Q: What does r2SCAN on HSE06 geometries give for an Ir atom occupying an Al lattice site in sapphire (aluminum oxide) (charge -2, spin 1, about C3 symmetry, nucleus: O with 4 Al at 1.84 to 2.00 Å, 4.87 Å from the atom with the most spin, mean of 3 alike) (remark: this charge is never the stable one)?
A: The ¹⁷O NQCC is 2.99 MHz and the net spin within the atom's Voronoi cell is 0.004 electrons.

Task: estimate the r2SCAN on HSE06 geometries result for an O interstitial next to a Ta atom occupying a Zr lattice site in baddeleyite (zirconium dioxide) (charge 0, spin 1/2, about C1 symmetry, nucleus: O with 1 O at 2.03 Å and 3 Zr at 2.10 to 2.21 Å, 2.03 Å from the atom with the most spin) (remark: this charge is never the stable one).
Answer: ¹⁷O NQCC -4.20 MHz and net spin within the atom's Voronoi cell 0.398 electrons

Q: What does r2SCAN on HSE06 geometries give for a N atom occupying an O lattice site next to a N atom occupying an O lattice site in zircon-type ZrSiO4 (charge -1, spin 1/2, about C1 symmetry, nucleus: O with 1 Si at 1.63 Å and 2 Zr at 2.13 to 2.26 Å, 2.81 Å from the atom with the most spin) (remark: this charge is never the stable one; the sign means little, as η is near 1)?
A: The ¹⁷O NQCC is -2.45 MHz.

Task: estimate the r2SCAN on HSE06 geometries result for C on O's site next to Sr on Hf's site in monoclinic HfO2 (space group P21/c) (charge -1, spin 1/2, on the O site with 3 Hf at a mean 2.08 Å, about C1 symmetry, nucleus: O with 3 Hf at 2.04 to 2.15 Å, 2.71 Å from the atom with the most spin) (remark: the sign means little, as η is near 1).
Answer: ¹⁷O NQCC 0.57 MHz

Q: What does r2SCAN on HSE06 geometries give for a Pt atom occupying a Mg lattice site in magnesium oxide (MgO) (space group Fm-3m) (charge +1, spin 1/2, about D4h symmetry, nucleus: O with 5 Mg at 2.02 to 2.11 Å and 1 Pt at 2.26 Å, 2.26 Å from the atom with the most spin, mean of 2 alike)?
A: The ¹⁷O NQCC is -2.86 MHz and the net spin within the atom's Voronoi cell is 0.164 electrons.

Task: estimate the r2SCAN on HSE06 geometries result for a Mg atom occupying a Zn lattice site next to a Li atom occupying a Zn lattice site in IGZO (InGaZnO4) (space group P2/m) (Ga and Zn ordered in rows, charge 0, spin 1/2, about C1 symmetry, nucleus: O with 1 Ga at 1.91 Å, 1 Li at 2.03 Å and 1 Zn at 2.03 Å, with the most spin).
Answer: ¹⁷O NQCC -11.4 MHz and net spin within the atom's Voronoi cell 0.734 electrons

Task: estimate the r2SCAN on HSE06 geometries result for a Fe atom occupying a Ga lattice site next to an Al atom occupying a Ga lattice site in beta-gallium(III) oxide (charge 0, spin 5/2, on the Ga site with 6 O at a mean 2.00 Å and the Ga site with 6 O at a mean 2.00 Å, about C1 symmetry, nucleus: O with 3 Ga at 1.86 to 2.08 Å and 1 Fe at 2.05 Å, 2.05 Å from the atom with the most spin).
Answer: ¹⁷O NQCC -2.62 MHz and net spin within the atom's Voronoi cell 0.096 electrons

Q: What does DD-PBE0 on HSE06 geometries give for an Ir atom occupying a Ti lattice site in rutile titanium dioxide (charge +2, spin 3/2, about D2h symmetry, nucleus: O with 3 Ti at 1.93 to 2.00 Å, 3.5 Å from the atom with the most spin, mean of 4 alike) (remark: the sign means little, as η is near 1)?
A: The ¹⁷O NQCC is 1.27 MHz.

Task: estimate the r2SCAN on HSE06 geometries result for a Ge atom occupying a La lattice site in A-lanthana (charge 0, spin 1/2, about C3v symmetry, nucleus: O with 1 Ge at 1.93 Å and 3 La at 2.51 to 2.56 Å, 1.93 Å from the atom with the most spin, mean of 3 alike) (remark: this charge is never the stable one).
Answer: ¹⁷O NQCC -4.57 MHz and net spin within the atom's Voronoi cell 0.137 electrons

Task: estimate the r2SCAN on HSE06 geometries result for a Pd atom occupying a Sn lattice site in cassiterite (tin dioxide) (charge +1, spin 1/2, about C2v symmetry, nucleus: O with 1 Pd at 1.95 Å and 2 Sn at 2.27 Å, with the most spin).
Answer: ¹⁷O NQCC -1.39 MHz and net spin within the atom's Voronoi cell 0.459 electrons

Task: estimate the r2SCAN on HSE06 geometries result for a Tc atom occupying a Si lattice site in quartz (silica) (space group P3221) (charge -1, spin 2, about C2 symmetry, nucleus: O with 2 Si at 1.61 to 1.63 Å, 4.24 Å from the atom with the most spin, mean of 2 alike).
Answer: ¹⁷O NQCC -4.52 MHz and net spin within the atom's Voronoi cell 0.007 electrons

Q: What does r2SCAN on HSE06 geometries give for a Mg atom occupying a Hf lattice site next to a C atom occupying an O lattice site in HZO (HfZrO4) (space group Pc) (polar orthorhombic phase, Hf and Zr in alternate (001) planes, charge -1, spin 1/2, on the O site with 2 Hf and 1 Zr at a mean 2.11 Å, about C1 symmetry, nucleus: O with 1 C at 1.40 Å, 1 Mg at 2.01 Å and 1 Zr at 2.14 Å, 1.4 Å from the atom with the most spin)?
A: The ¹⁷O NQCC is -7.54 MHz and the net spin within the atom's Voronoi cell is 0.118 electrons.

Q: What does r2SCAN on HSE06 geometries give for an O vacancy defect next to a F atom occupying an O lattice site in bixbyite yttria (charge 0, spin 1/2, about C1 symmetry, nucleus: O with 4 Y at 2.21 to 2.29 Å, 4.4 Å from the atom with the most spin) (remark: the sign means little, as η is near 1)?
A: The ¹⁷O NQCC is 1.14 MHz.

Q: What does r2SCAN on HSE06 geometries give for Os on Ge's site in rutile GeO2 (space group P42/mnm) (charge 0, spin 1, about D2h symmetry, nucleus: O with 2 Ge at 1.88 Å and 1 Os at 1.95 Å, 1.95 Å from the atom with the most spin, mean of 2 alike)?
A: The ¹⁷O NQCC is 7.06 MHz and the net spin within the atom's Voronoi cell is 0.102 electrons.

Task: estimate the HSE result for a Zn atom occupying a Hf lattice site in hafnium silicate (HfSiO4) (space group I41/amd) (charge -1, spin 1/2, about Cs symmetry, nucleus: O with 1 Si at 1.57 Å and 1 Hf at 2.09 Å, 2.54 Å from the atom with the most spin) (remark: this charge is never the stable one; the sign means little, as η is near 1).
Answer: ¹⁷O NQCC 3.26 MHz and EFG asymmetry (Vxx − Vyy)/Vzz 0.92